DFT results

Q: What does r2SCAN-D4//ωB97X-D3(BJ) give for the gas-phase dissociation CuH(hfac) → CuH + hfac (hfac: hexafluoroacetylacetonato) (remark: not checked against measurements)?
A: The bond dissociation energy (BDE) at 0 K is 3.13 eV.

Q: What does ωB97M-V//ωB97X-D3(BJ) give for the gas-phase dissociation Nb(OEt)3 → Nb(OEt)2 + OEt (remark: not checked against measurements; a structure keeps a stray imaginary mode)?
A: The bond dissociation energy (BDE) at 0 K is 4.19 eV.

Task: estimate the PBE0-D3(BJ)//ωB97X-D3(BJ) result for cleavage of the FeCl(CO)2–Cl bond in gas-phase FeCl2(CO)2 (remark: not checked against measurements; a ground state's spin is unsure).
Answer: bond dissociation energy (BDE) at 0 K 3.28 eV

Q: What does r2SCAN-D4//ωB97X-D3(BJ) give for cleavage of the FeI(CO)2–I bond in gas-phase FeI2(CO)2 (remark: not checked against measurements; a ground state's spin is unsure)?
A: The bond dissociation energy (BDE) at 0 K is 1.92 eV.

Task: estimate the B2GP-PLYP-D3(BJ)//ωB97X-D3(BJ) result for the gas-phase dissociation MoO2Cl2(SMe2) → MoOCl2(SMe2) + O (remark: not checked against measurements; a ground state's spin is unsure).
Answer: bond dissociation energy (BDE) at 0 K 5.86 eV

Task: estimate the r2SCAN-D4//ωB97X-D3(BJ) result for the gas-phase dissociation TeCl(OMe) → Te(OMe) + Cl (remark: not checked against measurements).
Answer: bond dissociation energy (BDE) at 0 K 2.76 eV

Task: estimate the ωB97M-V//ωB97X-D3(BJ) result for cleavage of the SiH2Br–H bond in gas-phase SiH3Br (remark: not checked against measurements).
Answer: bond dissociation energy (BDE) at 0 K 3.88 eV

Q: What does r2SCAN-D4//ωB97X-D3(BJ) give for the gas-phase dissociation 4-MeOC6H4NH2 → C6H6N (SMILES Nc1cc[c]cc1) + OCH3 (parent molecule: 4-methoxyaniline) (remark: not checked against measurements)?
A: The bond dissociation energy (BDE) at 0 K is 3.96 eV.